Computed values

| compound | functional | q(Ru) (Hirshfeld, reactant 1) [e] | S–H interatomic distance for the bond undergoing reaction in the second reactant [Å] | Mayer bond order of the reacting S-H bond in the second reactant | Hirshfeld charge on S in the second reactant [e] |
|---|---|---|---|---|---|
| gas-phase oxidative-addition pathway from Ru(CO)4 + H2S to RuH(SH)(CO)4 | ωB97X-D3(BJ) | 0.13 | 1.34 | 0.99 | -0.13 |